Simulation summary

At the PET-OMat-S (machine-learned potential) level, Nb_V in trigonal VTi2CN2 (P-3m1, no. 164) (substitution level 1/4) shows a substitution energy of 0.20 eV.
At the GGA-PBEsol level, Ge_Al in trigonal AlGa2P2As (P3m1, no. 156) (substitution level 1/4) shows a substitution energy of 1.63 eV.
At the PBE+D3(BJ) level, Mg substituting for In in In2Ge2O7 (Fd-3m) (1 in 8) (remark: doubtful: it includes the strain energy of another functional's geometry) shows a substitution energy of -0.90 eV.
At the PET-OMat-S (machine-learned potential) level, As_Te in trigonal Pb3S2Te (P-3m1, no. 164) (substitution level 1/4) shows a substitution energy of 1.23 eV.
According to r²SCAN, I substituting for S in NbWS2Se2 (P-6m2) (1 in 8) (remark: doubtful: it includes the strain energy of another functional's geometry) has a substitution energy of 1.84 eV.
According to GGA-PBEsol, B_C (site 1 of 2) in 4H-silicon carbide (-1.6% biaxial strain in the (0001) plane, 1/16 doping) (remark: doubtful) has a substitution energy of 2.18 eV.
At the AM05 level, Zn_Sr in NaCl-type strontium telluride (substitution level 1/16) (remark: doubtful: it includes the strain energy of another functional's geometry) shows a substitution energy of 3.76 eV.
According to SevenNet-l3i5 (machine-learned potential), As substituting for P in InAlPSb (R3m) (1 in 7) has a substitution energy of -0.03 eV.
At the r²SCAN level, Ti_Cr in tetragonal CdCr2Se4 (cadmium chromium selenide) (I41/amd, no. 141) (substitution level 1/8) shows a substitution energy of -1.02 eV.
At the revPBE level, P_O (site 1 of 8) in triclinic SiO2 (silica) (P1, no. 1) (substitution level 1/16) (remark: doubtful: it includes the strain energy of another functional's geometry) shows a substitution energy of 5.05 eV.
At the r2SCAN+D4 level, I_Se in trigonal selenium (P3121, no. 152) (substitution level 1/27) (remark: doubtful: it includes the strain energy of another functional's geometry) shows a substitution energy of 0.93 eV.
According to WC, In_Sn (site 2 of 2) in trigonal Sn2PbC3 (P3m1, no. 156) (substitution level 1/8) (remark: doubtful: it includes the strain energy of another functional's geometry) has a substitution energy of 0.88 eV.